{"formula": "A15 V₃Pt", "sg": "Pm-3n", "case": "Pb_Pt center, 1 in 8", "xc": "DFT-LDA", "remark": "doubtful: it includes the strain energy of another functional's geometry", "substitution energy [eV]": 2.78}
{"formula": "Ti₅Ir₃", "sg": "P4/mmm", "case": "Mg_Ti center (site 3 of 3), 1 in 20", "xc": "r²SCAN", "substitution energy [eV]": 1.39}
{"formula": "VCrB₂", "sg": "Amm2", "case": "Ti_V center, 1 in 7", "xc": "GGA-PBEsol", "substitution energy [eV]": -0.18}
{"formula": "NbIr", "sg": "P4/mmm", "case": "Ni_Ir center, 1 in 16", "xc": "r2SCAN+rVV10", "substitution energy [eV]": 0.86}
{"formula": "HgZnTe₂", "sg": "P3m1", "case": "Sb_Te center (next to 4 Hg), 1 in 16", "xc": "r²SCAN", "substitution energy [eV]": 0.81}
{"formula": "stannite copper zinc tin sulfide", "case": "Pb_Zn center, 1 in 4", "xc": "MACE-MPA-0 (machine-learned potential)", "substitution energy [eV]": 1.57}
{"formula": "Y3Pd2", "sg": "R-3", "case": "Zr substituting for Y (10-fold site), 1 in 18", "xc": "optB88-vdW", "remark": "doubtful: it includes the strain energy of another functional's geometry", "substitution energy [eV]": 0.70}
{"formula": "K2PbO3", "sg": "Cmc21", "case": "Sc substituting for Pb, 1 in 6", "xc": "HSE", "substitution energy [eV]": -5.10}
{"formula": "Zr₂FePd₉", "sg": "P4/mmm", "case": "vanadium substitutional on zirconium, 1 in 4", "xc": "PET-OMat-S (machine-learned potential)", "substitution energy [eV]": 2.41}
{"formula": "LuSbI₆", "sg": "C2", "case": "Se_I center (site 3 of 3), 1 in 24", "xc": "r2SCAN+D3(BJ)", "substitution energy [eV]": 1.74}
{"formula": "V₃RuRh₄", "sg": "Amm2", "case": "Mn_V center (site 1 of 3), 1 in 12", "xc": "SevenNet-0 (machine-learned potential)", "substitution energy [eV]": 0.75}
{"formula": "BaSr₂Pd", "sg": "Cmcm", "case": "Ca_Sr center, 1 in 12", "xc": "HSE", "substitution energy [eV]": -0.03}